Calculated properties

outward diffusion of S at the Al-terminated γ-TiAl(110) surface, indices of the four-atom cell, 1.5 S atoms/nm², from its most stable site 2.15 to 5 Å deep to that up to 2.15 Å deep | rev-vdW-DF2 + harmonic transition-state theory (remark: not checked against measurements; metastable, as a structure with a displaced host atom lies lower) | log10 k (k in s⁻¹) at 200 °C: -5.2 | log10 k (k in s⁻¹) at 300 °C: -2.0 | log10 k (k in s⁻¹) at 400 °C: 0.3
SiO2 on Si(001) (model 3), Si dangling bond (backed by three Si, a centre of the Pb family) near the interface, 0.9 Å into the Si from interface 1, total charge 0, reaction: Si-H + HF → Si-F + H2 | r²SCAN+rVV10 (remark: one path at one site in one model; not checked against measurements) | forward activation energy: 1.53 eV
a-SiO2/a-InGaZnO4 stack, In atom (bonded to 5 O at 2.08 to 2.20 Å; 3.4 Å from the defect's centre; 6.4 Å into the amorphous InGaZnO4 from the other interface) at an O vacancy with added 2 H (charge +4; 6.0 Å into the amorphous InGaZnO4 from the interface) in a stack | HSE06 ΔSCF (remark: atoms' shifts narrowly missed their lab check; one small model of the interface; includes a wider rearrangement of the stack; an unsure alignment; the passivant doesn't stay bonded at the defect) | In 3d core-level shift (CLS) referenced to the same atom in the defect-free cell: 0.97 eV
4H-silicon carbide, complex of a phosphorus substitutional on carbon and a scandium substitutional on silicon, in its lowest form at each charge | hybrid DFT (HSE06) (remark: not checked against measurements) | (0/+) level relative to the valence band maximum: 0.34 eV | linear pressure coefficient of ε(+1/0) − E_VBM: 4 meV/GPa | pressure coefficient of E_C − ε(+1/0): -1 meV/GPa
(101) surface of α-cristobalite SiO2 with 4.9 Q³ silanols per nm², reaction In-O-H* + ZnEt2 → In-O-ZnEt* + C2H6 (next cycle's ligand exchange; following O-H* + InMe3 → O-InMe2* + CH4 and then O-InMe2* + H2O → O-InMe(OH)* + CH4 and then O-InMe(OH)* + H2O → O-In(OH)2* + CH4; the grafted In is bonded to one O and one OH of the surface), 1.63 nm² cell | HSE06-D3(BJ)//r²SCAN+rVV10 (remark: not checked against measurements; other bonds change too; the starting surface has a lower form) | reaction energy from separated reactants to separated products: -1.44 eV | relative energy of the adsorbed product state before desorption (separated reactants = 0): -1.65 eV | energy cost of releasing the product molecule from the surface into the gas phase: 0.21 eV
amorphous indium gallium zinc oxide with an atomic ratio of In:Ga:Zn = 4:2:3, O atom (bonded to 1 In and 2 Ga; 2.60 Å from the defect) at an O vacancy with one H 3.7 Å away (charge -1; as H on metal; the missing O was bonded to 1 In, 1 Ga and 2 Zn; the metals nearest to the vacant site are Zn at 1.6 Å, In at 2.0 Å, In at 2.2 Å, Zn at 2.3 Å and Ga at 3.0 Å) | LAK on r²SCAN geometries (remark: such values missed their lab check; a learned potential made the glass; it may ionize in a larger cell; metals trap two of the electrons, and in HSE06 such forms are almost never as stable as charge +1) | electric quadrupole coupling constant C_Q of the O-17 nucleus: 4.77 MHz
CHCHC adsorbed on O-precovered Ru(0001) with 9.8 O atoms per nm², 1.02 nm² cell | r²SCAN+rVV10//rev-vdW-DF2 (remark: the same calculation in rev-vdW-DF2 missed its lab check on clean surfaces) | E_f (vs. CH4(g), H2(g)): 4.08 eV | ΔΔE_ads vs. clean surface (positive = weaker binding): 1.26 eV
amorphous Ga2O3, O atom (neighbours Ga at 1.87 Å (which has 4 O), Ga at 1.91 Å (4 O), Ga at 1.92 Å (3 O); 3.22 Å from the defect) at an O vacancy (charge 0; the missing O was bonded to 3 Ga; nearest metals Ga at 1.4 Å, Ga at 1.7 Å, Ga at 2.5 Å, Ga at 3.3 Å and Ga at 3.4 Å) | r²SCAN ΔSCF (remark: not checked against measurements; a learned potential made the glass) | O 1s core-level shift (CLS) from the mean O binding energy in the pristine film: 0.13 eV
reaction MoBr4(g) + SiH2Cl2(g) → Mo(SiHCl2)Br3(g) + HBr(g) | ωB97M-V//ωB97X-D3(BJ) (ωB97X-V for some structures) | Eckart tunnelling factor κ at 100 °C for the highest TS: 1.3 | Eckart tunnelling factor κ at 200 °C for the highest TS: 1.2 | Eckart tunnelling factor κ at 300 °C for the highest TS: 1.1 | Eckart tunnelling factor κ at 400 °C for the highest TS: 1.1
monoclinic zirconia, vanadium substitutional on zirconium, charge +2, spin 1/2, about C1 symmetry, nucleus: Zr with 7 O at 2.01 to 2.32 Å, 2.15 Å from the atom with the most spin | PBEsol on HSE06 geometries (remark: hardly checked against measurements for such a metal; a lower, rearranged state exists; the isotropic part lacks core polarization) | anisotropic component (A∥ − A_iso)/2 of the ⁹¹Zr hyperfine tensor: 0.41 MHz
amorphous gallium-zinc oxide (5:1 Ga:Zn), Ga atom (bonded to 5 O; 3.72 Å from the defect) at interstitial H (charge -1; as a hydroxyl; nearest metals Ga at 2.4 Å, Ga at 2.6 Å, Zn at 2.6 Å, Ga at 2.7 Å and Zn at 2.9 Å) | DFT (r2SCAN) (remark: not checked against measurements; a learned potential made the glass; metals trap two of the electrons; includes a lasting rearrangement of the glass; without the cell's charged background, about 0.2 eV higher per unit of positive charge; with the core hole its sign may differ) | initial-state gallium 1s core-electron binding energy minus its mean value in the film without defects: 0.16 eV | Ga 1s BE shift (initial state only, same atom, defective minus pristine): 0.11 eV
gas-phase dissociation CuF(hfac) → Cu(hfac) + F, hfac: hexafluoroacetylacetonato | ωB97M-V//ωB97X-D3(BJ) (remark: not checked against measurements) | bond dissociation energy at 0 K: 3.64 eV
P42/nmc-phase HfO2 whose cation sites are 3.12% Sc and whose anion sites are 1.56% H, stress-free, one quasi-random Hf31ScO63H cell | HSE06 on r²SCAN+rVV10 geometries (remark: the same calculation in r2SCAN+rVV10 missed its lab check) | energy relative to the polar orthorhombic Pca2_1 phase: 74.3 meV per formula unit
splitting of surface-bound SiH2I2 into surface-bound SiH2I and one iodine adatom on the Si termination of C54-TiSi2(111) precovered with N(CH3)2 at an areal density of 3.7 nm⁻², 1.36 nm² cell | RPBE//rev-vdW-DF2 (remark: not checked against measurements; it may split as it lands) | surface reaction energy ΔE, each adsorbate in its own cell: 0.66 eV
amorphous In-Ga-Zn oxide (In:Ga:Zn = 1:4:1), Zn atom (bonded to 4 O; 3.82 Å from the defect) at an O vacancy holding one H (charge +1; as H on metal; the missing O was bonded to 3 Ga and 1 Zn; nearest metals Ga at 1.8 Å, Ga at 2.0 Å, Ga at 2.4 Å, Zn at 2.6 Å and Ga at 3.6 Å) | HSE06 on r²SCAN geometries (remark: such values missed their lab check; a learned potential made the glass) | ⁶⁷Zn NMR quadrupolar coupling parameter C_Q: -31.1 MHz
gas-phase dissociative ionization e⁻ + ScH(tBu)2 → ScH(tBu) + tBu⁺ + 2 e⁻ | r²SCAN-D4//ωB97X-D3(BJ) (remark: not checked against measurements) | thermochemical threshold at 0 K: 9.21 eV